Within r²SCAN, F on N's site next to F on N's site in wurtzite GaN (P63mc) is found to have a binding energy (positive if they attract) (F_N(+2) + F_N(+2) → F_N–F_N(+4)) of -1.73 eV, a binding energy (positive if they attract) (F_N(0) + F_N(+2) → F_N–F_N(+2)) of 1.00 eV and a binding energy (positive if they attract) (F_N(0) + F_N(0) → F_N–F_N(0)) of 1.24 eV.
A Cu antisite on the As site in Cu6As4S9 (P1, No. 1) (site 1a at 0.26 0.75 1.0) was studied in r2SCAN with HSE06 band edges (remark: further charges may be stable), where its unpaired electrons (charge 0) equals 0.00, its unpaired electrons (charge -1) equals 1 and its unpaired electrons (charge -2) equals 0.00.
The random-alloy phase of Ni1−xRhx (x = 0.254) (Fm-3m, No. 225) was studied in r²SCAN, where its mixing energy equals 17.3 meV/atom, its interaction parameter equals 0.091 eV per shared site, its net spin moment equals 0.82 μB/atom, its density equals 10.06 g/cm³ and its volume above Vegard's law equals 2.3 %.
The (10-11) surface of ε-NiIn (P6/mmm) (ending in half a plane of Ni over In) was studied in r²SCAN, where its work function equals 4.3 eV.
Within HSE, MnH10C8O12 (P-1, No. 2) is found to have a calculated layer band gap of 4.08 eV.
the ordered CuTe0.5S1.5 (010) surface (Cc, No. 9) (top layer CuS, then S, from the bulk band edges) was studied in r²SCAN, where its electron affinity equals 3.9 eV.
Within r2SCAN with HSE06 band edges, O vacancy in Hf3O3N2 (Cm) (site 2a at 0.81 0 0.32) (remark: further charges may be stable) is found to have an emission width at 300 K (electron capture at charge +2) of 0.57 eV.
Within r2SCAN with HSE06 band edges, a F dopant on an O site in triclinic silver dimolybdate (site 2i at 0.17 0.05 0.67) (remark: further charges may be stable) is found to have a unpaired electrons (charge +1) of 0.00 and a unpaired electrons (charge 0) of 1.
Within r2SCAN with HSE06 band edges, In on Sr's site in Sr2InTaO6 (C2/m) is found to have an emission width at 300 K (hole capture at charge -1) of 0.66 eV.
Within r²SCAN, a neutral Y vacancy in YB12 (Fm-3m) (Y-rich) is found to have a unrelaxed formation energy of 6.33 eV.
Within HSE, a (10-14) slab of kutnahorite (CaMnC2O6) (top layer O, then O and CaMnC2O2, from the bulk band edges) is found to have an electron affinity of 1.1 eV.
Within r2SCAN on a learned potential's paths, Zn migration by the interstitial mechanism in Zn8Se7S (F-43m) (charge: 2, path: the easiest) is found to have a migration barrier of 0.64 eV.
Within HSE, an Al dopant on a Mg site in ordered Mg0.25Hg0.75Se (P-43m, No. 215) is found to have a transition level above valence band (+1/0) of 0.77 eV and a transition level below conduction band (+1/0) of 0.00 eV.
Within HSE, the cubic antiperovskite potassium auride oxide (210) surface (top layer half a plane of KAu, then K2O, from the bulk band edges) is found to have an electron affinity of 1.7 eV.
Within r2SCAN+rVV10 with HSE06 band edges, a Mg dopant on a Cu site in CuYBaTe3 (Cmcm, No. 63) (in the growth that favours it most) is found to have a formation energy with Fermi level in mid gap of 0.39 eV.
O migration by the vacancy mechanism in SrHfO3 (Pnma) (charge: -2, path: the easiest that leads in all three directions) was studied in r2SCAN on a learned potential's paths, where its migration barrier in all three directions equals 0.71 eV.